Relaxed structures from a DFT study of Zn on Al's site near the interface of amorphous Al2O3 on amorphous InGa3Zn2O8

They can include metastable forms and reference structures, such as a clean host or a free molecule. Learned potentials proposed many of the starting structures, and made any amorphous part.

A periodic cell (Al103Ga60In20O316Zn41, charge -1), relaxed in HSE06:
540
Lattice="11 11 0 -11 11 0 0 0 25.3497" pbc="T T T"
Ga -2.636 3.935 0.221
O -3.143 9.357 0.224
O 7.863 9.36 0.223
Ga -2.628 14.937 0.222
O 0.268 9.898 0.273
O 0.275 20.902 0.274
In 2.529 3.898 0.401
In 2.521 14.898 0.399
O -5.394 7.192 0.707
O 5.626 7.193 0.742
Zn -3.48 11.299 0.697
Zn 7.533 11.303 0.695
Zn -7.407 11.686 0.681
Zn 3.58 11.682 0.665
Ga -1.425 9.081 0.925
Ga -5.461 16.241 0.944
Ga 5.536 16.239 0.946
Ga -1.42 20.082 0.918
Ga 3.423 7.334 0.985
Ga 3.439 18.333 0.977
O -2.062 5.491 1.145
O 3.682 5.469 1.118
O 3.68 16.465 1.114
In -0.033 6.191 1.236
O 1.5 7.718 1.175
O -5.219 14.179 1.199
O 5.783 14.187 1.195
O -2.053 16.487 1.152
In -0.026 17.188 1.228
O 1.511 18.715 1.171
O -2.021 2.86 1.599
O -2.022 13.856 1.599
Zn -0.074 13.877 1.648
O 0.335 0.996 1.737
Zn -0.073 2.884 1.662
O -7.722 10.122 1.745
O 3.272 10.125 1.741
O 0.331 11.989 1.728
O -8.035 13.31 1.677
O 2.963 13.304 1.665
Zn -9.565 9.691 1.883
Zn 1.428 9.701 1.883
O -2.03 10.537 2.142
O 8.975 10.539 2.139
O -4.727 11.349 2.197
O 6.281 11.353 2.189
O 0.728 4.489 2.347
O -1.131 7.797 2.327
O 0.744 15.478 2.328
O -1.13 18.797 2.316
Ga -4.959 13.096 2.617
Ga 6.044 13.097 2.61
O -7.077 7.815 2.749
O 3.918 7.821 2.749
O -5.019 5.516 2.782
Zn -2.704 6.41 2.771
O -5.019 16.507 2.784
Zn -2.697 17.408 2.778
O -3.759 7.998 3.104
O 7.247 7.997 3.115
Ga -0.722 11.387 3.129
Ga 10.281 11.384 3.132
Zn -2.317 3.666 3.282
Ga -5.396 7.292 3.32
Ga 5.606 7.289 3.296
Zn -2.317 14.663 3.283
Ga 2.824 13.023 3.449
Ga -7.158 9.879 3.456
Ga 3.84 9.881 3.452
In -3.719 10.005 3.475
In 7.283 10.006 3.47
Ga -8.179 13.024 3.46
O 0.367 9.845 3.588
O 0.37 20.84 3.584
O 0.949 6.741 3.895
O -3.724 13.44 3.94
O 7.277 13.441 3.938
O -6.352 13.541 3.861
O 4.652 13.543 3.851
Zn -6.229 15.577 3.911
Zn 4.771 15.579 3.908
O 0.941 17.729 3.873
Ga -0.295 19.081 3.949
Ga -0.293 8.087 3.961
Ga 1.255 4.83 4.08
O -8.137 11.361 4.136
O 2.861 11.363 4.131
Ga 1.254 15.818 4.067
O -1.001 1.836 4.282
O -2.316 5.235 4.306
Zn 2.806 7.142 4.305
O -1.005 12.833 4.283
O -2.318 16.229 4.312
Zn 2.792 18.135 4.292
O -5.589 9.739 4.383
O 5.412 9.759 4.379
O 1.752 2.961 4.575
O 1.756 13.957 4.565
O 3.096 5.211 4.664
O 3.094 16.209 4.655
O 8.621 10.671 4.947
O -8.055 8.917 5.007
O 2.95 8.928 5.014
O -2.384 10.667 4.953
O -5.878 7.206 5.145
O 5.114 7.219 5.129
Zn -9.409 10.343 5.114
Zn 1.592 10.348 5.116
Ga -2.706 12.508 5.215
Ga 8.299 12.512 5.213
O -0.977 8.024 5.632
Ga 5.475 13.449 5.558
Ga -5.53 13.451 5.568
O -5.104 15.256 5.622
O 5.901 15.255 5.618
O -0.992 19.012 5.61
O 0.518 4.703 5.82
O 0.51 15.695 5.805
Zn -0.303 2.912 5.867
Zn -0.32 13.913 5.875
Ga -6.403 8.835 5.963
Ga 4.611 8.853 5.958
O -4.375 12.142 6.107
O 6.636 12.15 6.112
In -3.199 4.974 6.21
In -3.205 15.967 6.219
Zn 4.798 5.871 6.411
Zn 4.794 16.853 6.421
O -2.25 2.848 6.5
In 2.434 3.866 6.518
O -2.259 13.839 6.504
In 2.424 14.861 6.509
Zn -0.255 6.344 6.59
Zn -0.268 17.338 6.576
In -1.889 9.575 6.713
In 9.106 9.563 6.7
O 0.574 10.3 6.698
O -6.962 13.445 6.741
O 4.038 13.446 6.726
O 0.568 21.295 6.692
O -6.476 10.425 6.977
O 4.536 10.442 6.978
O -3.91 9.173 7.227
O 7.084 9.172 7.221
O 0.96 2.481 7.447
Ga -4.712 10.808 7.379
Ga 6.303 10.815 7.39
O 1.336 18.066 7.423
O -1.816 5.721 7.463
O 1.33 7.07 7.475
O 0.949 13.478 7.451
O -1.81 16.694 7.469
O -4.701 17.018 7.646
O 3.621 5.094 7.731
O -4.697 6.003 7.651
O 3.605 16.083 7.728
O -6.789 8.031 7.773
O 4.22 8.05 7.774
Ga 0.858 8.759 7.785
Zn -9.53 11.597 7.781
Zn 1.483 11.601 7.785
Ga 0.854 19.745 7.765
O 8.862 11.248 8.098
O -2.133 11.257 8.1
Ga 4.438 12.93 8.437
O -0.895 19.776 8.419
O -0.884 8.842 8.469
Ga -6.568 12.922 8.453
In -2.961 13.209 8.503
In 8.049 13.217 8.492
Zn 2.874 6.703 8.711
Ga -7.153 9.771 8.655
Ga 3.863 9.788 8.654
O -4.886 12.162 8.693
O 6.123 12.181 8.691
Zn 2.847 17.681 8.684
In -4.828 7.819 8.773
In 6.171 7.822 8.78
O -8.977 9.516 8.907
O 2.04 9.537 8.905
O -7.856 11.725 8.869
O 3.153 11.741 8.876
Ga -5.564 15.835 8.939
O -3.89 14.989 9.03
Ga 5.467 15.83 8.96
O -3.86 3.995 9.067
Ga 0.388 2.762 9.22
Zn -2.207 5.143 9.242
Ga 0.365 13.747 9.225
Zn -2.236 16.131 9.249
O -1.335 3.233 9.526
O -1.355 14.217 9.547
O -5.526 9.695 9.602
O 5.494 9.719 9.602
O 4.488 14.306 9.642
O 0.266 0.888 9.686
O 0.265 11.878 9.703
O -6.518 14.301 9.654
O 1.615 3.976 9.849
Ga -1.403 10.958 9.809
Ga 9.59 10.982 9.811
Ga -1.498 7.928 9.929
O 1.601 14.953 9.858
O -3.223 18.268 9.948
Ga -1.514 18.894 9.893
O -6.105 6.292 9.975
O 4.846 6.298 9.963
O -3.217 7.331 9.966
O -0.931 6.254 10.367
Zn -9.056 11.072 10.368
Zn 1.949 11.06 10.372
O -0.934 17.232 10.371
O 2.1 6.942 10.636
Zn -4.713 11.23 10.556
Zn 6.293 11.265 10.565
O -2.789 12.019 10.569
O 8.218 12.056 10.563
O 2.114 17.879 10.6
Ga 3.083 3.367 10.843
Ga 3.086 14.353 10.831
O -1.219 20.479 10.932
O -1.202 9.49 10.994
In 0.74 5.436 11.209
In 0.717 16.386 11.211
O -8.005 9.8 11.316
O 3.008 9.803 11.334
O -8.548 12.758 11.51
O 2.451 12.755 11.512
In -1.824 2.658 11.665
Zn -3.151 6.347 11.747
In -1.843 13.591 11.708
Ga 4.447 6.372 11.778
Zn -3.165 17.291 11.77
Ga 4.467 17.357 11.774
Ga 2.223 19.263 11.838
Ga 2.212 8.297 11.918
O 3.59 15.659 12.042
O -0.014 3.625 12.054
O -2.816 4.485 12.135
O 3.559 4.68 12.053
O -5.682 11.946 12.074
O 5.331 12.037 12.069
O -0.014 14.53 12.084
O -2.828 15.419 12.143
O -4.909 6.934 12.424
O 6.081 6.941 12.396
Zn 3.697 11.15 12.546
Zn -7.315 11.095 12.569
O -0.671 1.156 12.763
Ga 1.113 1.549 12.814
O -0.702 12.043 12.817
Ga 1.07 12.545 12.791
Ga -1.122 20.075 12.778
Ga -1.129 9.132 12.859
O -2.498 18.854 12.913
O 0.656 19.313 12.892
O 3.5 7.471 12.992
O -2.492 7.877 12.966
O 0.64 8.356 13.007
O 3.506 18.47 12.961
O 0.668 5.689 13.314
O 0.661 16.636 13.297
Ga -4.818 12.774 13.429
Ga 6.216 12.854 13.42
O -9.017 11.063 13.542
O 1.982 11.062 13.503
Ga 6.765 8.245 13.563
Ga -4.244 8.257 13.568
O -2.975 13.05 13.631
O 8.057 13.13 13.592
O -5.039 14.571 13.635
O 6.014 14.664 13.694
Al -3.163 4.11 13.827
Al 0.154 4.096 13.825
O -4.436 10.046 13.829
O 6.574 10.046 13.774
Al -3.214 15.041 13.836
Zn -6.86 15.136 13.791
Zn 4.137 15.127 13.779
Al 0.141 15.059 13.873
O 1.387 2.838 14.034
O 1.367 13.784 14.05
Al 0.762 18.089 14.223
Al 0.723 7.098 14.301
O 9.758 10.116 14.277
O -1.281 10.032 14.456
Ga 9.467 12.006 14.523
O -1.456 4.056 14.587
Ga -1.555 11.944 14.594
O -1.48 14.97 14.6
O -3.489 5.623 14.798
Al -7.235 7.502 14.814
Al 3.771 7.51 14.841
O -3.616 16.491 14.766
O 4.218 5.714 15.029
O 4.233 16.706 15.011
O -5.219 7.62 15.103
O 5.798 7.633 15.103
O -7.637 9.297 15.112
O 3.415 9.322 15.082
Al 2.046 10.48 15.137
O 5.564 12.356 15.125
Al -8.983 10.5 15.197
O -5.476 12.345 15.162
O 2.13 17.802 15.244
O -0.565 18.471 15.22
O 2.112 6.832 15.288
O -0.656 7.308 15.344
Al 6.538 10.829 15.322
Al -4.513 10.837 15.374
O 3.316 3.447 15.538
O 3.342 14.43 15.506
Al -5.104 5.796 15.633
Zn -2.155 17.485 15.624
Al -2.213 6.512 15.738
Al -5.111 16.811 15.666
Al -1.048 20.088 15.747
O -0.42 1.944 15.841
Al 1.518 2.545 15.819
Al 1.505 13.513 15.823
Al 2.557 16.13 15.85
O 0.849 4.318 15.898
Al 2.562 5.154 15.867
O -2.912 11.344 15.95
O 8.126 11.417 15.88
O -0.434 12.896 15.898
O 0.865 15.298 15.862
O 8.304 8.483 16.039
Al -1.029 9.015 15.967
O 0.721 9.659 16.03
O 2.339 11.957 16.043
O -2.718 8.228 16.102
O -8.659 11.992 16.058
O 0.625 20.783 16.084
Al -6.181 13.706 16.199
Al 4.849 13.7 16.16
Al -1.115 3.594 16.372
Al -1.181 14.546 16.401
O 5.788 9.823 16.535
O -5.174 15.137 16.538
O 5.874 15.132 16.486
O -5.257 9.792 16.552
Al 6.716 8.256 16.729
Al 4.13 9.364 16.723
Al -4.392 8.214 16.759
Al -6.925 9.346 16.758
O -1.944 5.205 16.935
O -2.815 2.892 16.957
O -6.892 7.634 17.021
O 4.07 7.653 16.987
O -2.87 13.842 16.976
O -1.949 16.106 17.016
O -4.256 6.378 17.183
O -4.264 17.42 17.189
Al -3.605 4.432 17.361
Al -3.617 15.428 17.358
Al -2.956 12.196 17.503
Al 8.086 12.225 17.46
O 2.652 5.321 17.614
O -8.091 10.201 17.634
O 2.976 10.203 17.639
O 2.646 16.296 17.596
O -6.615 12.939 17.688
O 4.417 12.95 17.654
O 1.631 2.594 17.782
Al 1.226 9.633 17.753
O 1.654 13.566 17.762
Al 1.135 20.636 17.816
Al -8.247 12.031 17.928
Al 2.79 12.034 17.9
Al 2.936 6.992 18.146
O -0.733 9.129 18.087
Al 2.923 17.967 18.138
O -0.583 3.497 18.2
O 1.479 7.977 18.245
O -0.55 14.46 18.204
O 1.483 18.956 18.21
Al 1.281 4.357 18.339
O 6.658 11.641 18.332
Al 1.265 15.337 18.335
O -0.655 20.15 18.314
O -4.383 11.604 18.354
O -4.082 8.533 18.487
O 6.953 8.56 18.476
O -1.537 11.823 18.492
O 9.467 11.845 18.498
Al 0.035 12.8 18.522
Al 0.026 1.837 18.558
O 0.215 5.752 18.603
O 0.998 11.209 18.576
O -9.997 11.26 18.616
O 0.224 16.743 18.635
Al -3.659 6.835 18.939
Al -1.451 16.075 18.916
Al -3.664 17.843 18.919
Al -1.439 5.078 18.954
Al -0.159 7.456 18.958
Al -0.173 18.462 18.973
O -3.395 4.798 19.084
O -1.913 6.882 19.09
O -3.447 15.787 19.095
O -1.922 17.866 19.092
Al -5.78 12.549 19.229
Al 5.246 12.57 19.201
Al -1.442 10.256 19.338
Al -4.539 10.059 19.414
Al 6.487 10.081 19.368
Al 9.551 10.294 19.407
O -6.209 9.367 19.644
O 4.837 9.373 19.662
O -7.514 11.932 19.688
O 3.505 11.951 19.654
O 3.553 6.821 19.771
O 3.551 17.793 19.764
O 1.981 4.271 20.072
O -4.949 6.445 20.099
O 6.059 6.471 20.111
O -4.968 13.915 20.149
O 6.059 13.928 20.132
O 1.985 15.236 20.061
O -2.933 10.085 20.223
O 0.585 12.891 20.24
O 0.567 1.938 20.274
O 8.043 10.105 20.254
Al 1.09 11.15 20.468
Al -9.929 11.188 20.504
Al -4.754 15.717 20.507
Al 6.234 15.709 20.527
Al -6.015 7.838 20.615
Al 5.011 7.854 20.645
O -8.839 9.753 20.605
O 2.218 9.756 20.6
O -5.183 11.465 20.644
O 5.808 11.487 20.621
O -1.125 4.715 20.68
O 0.278 7.515 20.678
Al -7.158 10.461 20.683
Al 3.893 10.5 20.667
O -1.145 15.704 20.662
O 0.262 18.515 20.697
Al 3.039 5.519 20.817
O -0.453 10.317 20.762
Al 3.025 16.495 20.809
O -0.495 21.419 20.842
Al 1.398 14.034 21.235
Al 1.413 3.065 21.254
O 4.46 4.626 21.4
O 4.454 15.605 21.392
Al 0.135 5.844 21.528
Al 1.827 8.159 21.529
Al -4.342 12.834 21.481
Al 6.661 12.834 21.48
Al 0.117 16.833 21.502
Al 1.797 19.155 21.534
O -4.669 8.618 21.574
O 6.327 8.604 21.66
O 1.889 6.264 21.922
O -7.33 8.208 21.87
O 3.684 8.19 21.89
Al -3.3 9.581 21.883
Al 7.696 9.58 21.907
O 1.88 17.247 21.909
O -3.727 4.887 22.033
O -2.666 13.347 21.977
O 8.336 13.358 21.981
O -3.733 15.88 22.036
Al -2.039 4.229 22.146
Al -2.044 15.22 22.135
O -9.889 11.428 22.302
O 1.095 11.404 22.267
O 2.77 13.447 22.253
O -8.217 13.469 22.263
O 0.509 4.005 22.401
O 0.491 14.974 22.38
O -7.001 10.936 22.486
O 4.01 10.939 22.481
Al -0.282 10.179 22.579
Al -0.282 21.203 22.62
O -1.813 9.062 22.709
Al -6.768 14.405 22.659
Al 4.215 14.389 22.655
O -1.814 20.068 22.734
O -1.129 6.045 22.765
O 5.709 13.463 22.844
O -1.129 17.035 22.761
O -3.798 11.093 22.86
O 7.193 11.109 22.863
O -5.29 13.453 22.854
O 0.905 8.833 23.035
Al 2.567 11.82 23.034
O 0.903 19.842 23.044
Al -8.417 11.845 23.056
Al -4.351 5.776 23.439
O -5.915 6.414 23.422
Al -4.343 16.772 23.444
O 5.09 6.405 23.478
Al -1.673 7.483 23.541
Al -6.713 7.928 23.468
Al 4.297 7.924 23.488
Al -5.532 10.816 23.51
Al 5.466 10.808 23.522
Al -2.479 12.358 23.461
Al 8.521 12.369 23.465
Al -1.667 18.476 23.539
O -1.676 3.786 23.943
O -0.972 11.478 23.864
O 10.025 11.494 23.891
O -1.682 14.779 23.939
O -3.345 7.121 24.024
O -3.335 18.111 24.039
Al 0.088 3.982 24.069
O -5.538 9.153 24.128
Al 0.084 14.972 24.052
O 5.453 9.157 24.168
O -6.886 14.488 24.421
O 4.105 14.487 24.414
O 2.96 8.031 24.639
O 2.964 19.031 24.63
O -8.842 11.572 24.707
O 2.146 11.553 24.687
O -4.308 4.597 24.828
Al 1.124 8.396 24.776
Al -5.231 13.59 24.77
Al 5.761 13.595 24.764
O -4.301 15.589 24.835
Al 1.129 19.395 24.778
O -5.825 11.86 24.902
O 5.169 11.868 24.9
O -3.416 12.904 24.868
O 7.579 12.918 24.869
O 0.97 5.16 25.017
O -0.664 7.709 24.985
Al -4.355 8.194 25.048
O 0.966 16.151 25.002
O -0.655 18.706 24.983
O 0.564 2.608 25.072
Al 6.652 8.188 25.059
O 0.557 13.597 25.059
Al 0.444 0.764 25.225
Al 0.434 11.754 25.209
